formula  symmetry  theory  remark  formation energy per atom [eV/atom]
Y2In3Ga3As8  P3m1  DFT (PBEsol)  -  -0.4
Ag$_{3}$TiSe$_{4}$  P$\bar{4}$3m  DFT (PBEsol)  -  -0.4
TiCrSn2O8  Immm  HSE06 hybrid DFT  doubtful: it includes the strain energy of another functional's geometry  -2.1
Sn$_{2}$Mg$_{2}$P$_{3}$Sb  C2  DFT (PBEsol)  -  -0.2
CuCaSi$_{3}$  I4mm  DFT (PBEsol)  -  -0.3
Hf3ZrSn2C2  P3m1  r2SCAN meta-GGA  -  -0.9
HgAs$_{2}$  Fmmm  rMS-RPBEl  -  0.3
Al$_{2}$ZnCuY  I4mm  MACE-MPA-0 (machine-learned potential)  -  -0.4
Fe2Rh  Fd-3m  RPA@PBEsol  doubtful: it includes the strain energy of another functional's geometry  0.1
Ga$_{3}$In$_{2}$As$_{4}$Sb  R3m  DFT (PBEsol)  -  -0.2
IrLiO$_{2}$  P$\bar{3}$m1  SevenNet-l3i5 (machine-learned potential)  -  -1.0
In3Au6Bi2Sb  P1  HSE06 hybrid DFT  -  -0.1